DFT results

Task: estimate the HISS result for a (100) film of Mn3Ga2Al2 (ca. 8 Å thick, in the ordered crystal's own setting).
Answer: density of states within about 0.2 eV of the Fermi level 0.389 states/eV per atom, spin polarisation near the Fermi level -25.89 % and largest spin moment on one atom 4.025 μB

Task: estimate the PBEsol result for the (010) facet of monoclinic LaCoAl [C2/m] (film thickness 4.4 Å).
Answer: density of states within about 0.2 eV of the Fermi level 0.714 states/eV per atom

Q: What does MVS give for the (110) facet of cubic ScHfIrPd [F-43m] (film thickness 6.9 Å)?
A: The density of states within about 0.2 eV of the Fermi level is 0.688 states/eV per atom.

Task: estimate the r2SCAN result for the (11-20) facet of hexagonal ScCuIn [P63/mmc] (film thickness 9.0 Å).
Answer: density of states within about 0.2 eV of the Fermi level 0.774 states/eV per atom

Task: estimate the r2SCAN result for Te [Pm-3m].
Answer: density of states within about 0.2 eV of the Fermi level 0.547 states/eV per atom and mean Fermi velocity 16.08 10⁵ m/s

Q: What does WC give for the (110) facet of orthorhombic ZnSn4 [Ccce] (film thickness 11.3 Å)?
A: The density of states within about 0.2 eV of the Fermi level is 0.386 states/eV per atom.

Q: What does HISS give for the (110) facet of tetragonal MoPt2Cu [P4/mmm] (film thickness 5.8 Å)?
A: The density of states within about 0.2 eV of the Fermi level is 0.381 states/eV per atom.

Task: estimate the PBEsol result for the (100) surface of NbPt3 [Pmmn] (4.6 Å film).
Answer: density of states within about 0.2 eV of the Fermi level 0.926 states/eV per atom

Q: What does HSE06 give for the (110) facet of tetragonal SrLa2 [I4/mmm] (film thickness 13.2 Å) (remark: doubtful)?
A: The density of states within about 0.2 eV of the Fermi level is 1.141 states/eV per atom.

Task: estimate the r2SCAN result for the (100) facet of perovskite rubidium copper trifluoride [I4/mcm] (film thickness 11.8 Å).
Answer: density of states within about 0.2 eV of the Fermi level 0.251 states/eV per atom

Task: estimate the PBEsol result for the (11-20) facet of hexagonal BaCaNi4Ge2 [P-6m2] (film thickness 6.1 Å) (remark: doubtful).
Answer: density of states within about 0.2 eV of the Fermi level 0.665 states/eV per atom

Task: estimate the rMS-RPBEl result for the (11-20) facet of hexagonal SrAuAg [P-6m2] (film thickness 9.4 Å).
Answer: density of states within about 0.2 eV of the Fermi level 0.359 states/eV per atom